Calculated properties

We ran r²SCAN+rVV10 on N$_{2}$O adsorbed on hydroxylated m-HfO$_{2}$(-111), 2.3 terminal + 2.3 bridging OH nm⁻² (associative (non-dissociative) adsorption at 0.76 nm⁻²) and found that its shortest bond from adsorbate O to surface Hf is 2.50 angstrom, its largest Δr(N–O) upon adsorption is 0.013 angstrom and its largest Δr(N–N) upon adsorption is -0.009 angstrom.